Calculated properties

We ran rev-vdW-DF2 on Mo(CH2CHCH2)Cp(CO)2 adsorbed on Mo(321) precovered with 1.8 CH2CHCH2 per nm² (slab cell with a surface area of 1.67 nm²) (remark: the layer rearranges into a higher form than its reference, and a lower one may exist; an adsorbate's ring lies on the surface, and has nearly left its metal; the search may have missed a lower arrangement of the layer) and found that its minimum Mo(ads)-Mo(surf) bond distance is 2.58 Å, its shortest C-Mo distance (adsorbate C, surface Mo) is 2.09 Å, its shortest H-Mo distance (adsorbate H, surface Mo) is 1.89 Å, its shortest O-Mo distance (adsorbate O, surface Mo) is 2.12 Å, its length of the longest C-H bond within the adsorbed species is 1.27 Å and its length of the longest Mo-C bond within the adsorbed species is 2.53 Å.